DFT results

We ran PET-OMAD-S (machine-learned potential) on Ta2Mo3W3 in Pmmn, #59 (2/2 SL) and found that its Voigt–Reuss–Hill shear modulus is 93.64 GPa, its Young's modulus E in the Hill approximation is 250.3 GPa, its Poisson's ratio νH in the Hill approximation is 0.336, its longitudinal wave velocity of the polycrystalline aggregate is 4.930 km s⁻¹, its transverse elastic wave velocity in the polycrystal is 2.447 km s⁻¹ and its Debye temperature from elastic constants is 324.9 K.